First-principles data

With RPBE//rev-vdW-DF2, we obtain for HCOOH(ads) → COOH(ads) + H(ads) on Mo(110) at a CO precoverage of 10.7 nm⁻² (1.12 nm² cell) (remark: the barrier may be too high, as the path starts above the reactants' lowest state; any barrier to entering the layer is left out) an apparent activation barrier, referenced to the gas-phase reactant of 1.84 eV.